First-principles data

crystal & system & functional & result \\
\hline
MgO & point defect $\mathrm{Cr_{i}}$ & DFT-r2SCAN & Bader charge of the Cr atom (defect charge +3) 1.72 e; Bader charge of the Cr atom (defect charge +2) 1.24 e; Bader charge of the Cr atom (defect charge +1) 0.62 e; Bader charge of the Cr atom (defect charge 0) 0.11 e \\
3C-SiC & point defect $\mathrm{Cr_{Si}}$ & DFT-r2SCAN & Bader charge of the Cr atom (defect charge +2) 1.51 e; Bader charge of the Cr atom (defect charge +1) 1.48 e; Bader charge of the Cr atom (defect charge 0) 1.43 e \\
rhombohedral Sb$_{2}$Te$_{3}$ & point defect $\mathrm{Cr_{Sb}}$ & r2SCAN+rVV10 & Bader charge of the Cr atom (defect charge 0) 1.02 e \\